Simulation summary

Within r2SCAN, Sc(TeO3)F (space group P21/m) is found to have a bulk elastic modulus of 80 GPa.

SiSe (space group C2/m) was studied in r²SCAN+rVV10, where its bulk elastic modulus equals 25 GPa.

Within r²SCAN+rVV10, tetragonal Rb₃Mg₂Cl₇ (space group I4/mmm, no. 139) is found to have a bulk elastic modulus of 30 GPa.

Within r2SCAN, monoclinic Sc₅SnTe₅ (space group C2/m, no. 12) is found to have a bulk elastic modulus of 55 GPa.

Within r2SCAN, BaPt6B4 (space group P-3m1) is found to have a bulk elastic modulus of 178 GPa.

Within r²SCAN+rVV10, tetragonal PbSe₂ (space group I4/mcm, no. 140) is found to have a bulk elastic modulus of 54 GPa.

hexagonal Hf₂CP (space group P6₃/mmc, no. 194) was studied in r2SCAN, where its bulk elastic modulus equals 192 GPa.

tetragonal Sr₈GaAl₁₁O₂₄Se₂ (space group P-4, no. 81) was studied in r2SCAN, where its bulk elastic modulus equals 87 GPa.

thiospinel NiRh₂S₄ was studied in r2SCAN, where its bulk elastic modulus equals 103 GPa.

Within r2SCAN, orthorhombic KVN₂ (space group Pbca, no. 61) is found to have a bulk elastic modulus of 59 GPa.

tetragonal CrIr₂Zn (space group P4/mmm, no. 123) was studied in r2SCAN, where its bulk elastic modulus equals 234 GPa.

BaSr4O5 (space group I4/m) was studied in r2SCAN, where its bulk elastic modulus equals 89 GPa.